r²SCAN predicts that HfZr2Ni2Pd2As4 (Pm) has a Fermi-level DOS projected onto Hf 5d orbitals (per eV per Hf atom) of 0.16, a Fermi-level DOS projected onto Zr 4d orbitals (per eV per Zr atom) of 0.17, a Fermi-level DOS projected onto Ni 3d orbitals (per eV per Ni atom) of 0.15, a Fermi-level DOS projected onto Pd 4d orbitals (per eV per Pd atom) of 0.063, a Fermi-level DOS projected onto As 4s orbitals (per eV per As atom) of 0.004 and a Fermi-level DOS projected onto As 4p orbitals (per eV per As atom) of 0.065.
HSE gives GaAl2C (P63/mmc) a computed band-gap energy of 0.00 eV.
r²SCAN predicts that the Mg-Pt-Bi compound Mg2Pt9Bi (P4/mmm) has a DOS at the Fermi level of 0.62 per eV per atom.
r²SCAN gives FrBeF3 (francium beryllium fluoride) (Pnma) a 2p orbital population per F atom (occupied states) of 5.7 and a centre of gravity of the occupied F 2p states with respect to the top of the valence band of -1.46 eV.